Simulation summary

We ran r2SCAN on Fe2Te [P63/mcm] and found that its shear modulus μ is 30 GPa and its elastic modulus is 75 GPa. We ran r2SCAN on KLiSiAs₂ [Fddd, No. 70] and found that its shear modulus μ is 12 GPa and its elastic modulus is 31 GPa.